Calculated properties

## HfO2: monoclinic HfO2 with 2 N added and 1 O removed, in charge state −2, structure 48af98
PBEsol results
ΔE vs. initial structure: 0.57 eV

## 2H-CdI₂, (011̄2) slab
rev-vdW-DF2 results
γ_surf: 0.18 J m⁻²